{"formula": "Co4Pt5Cu", "sg": "P4/mmm", "case": "+3% biaxial strain in the (001) plane", "xc": "HISS", "density of states N(E) averaged over approximately EF ± 0.2 eV [states/eV per atom]": 0.310, "spin polarisation of the electronic states near the Fermi level [%]": -33.46, "largest single-site spin moment (m_max) [μ_B]": 2.474}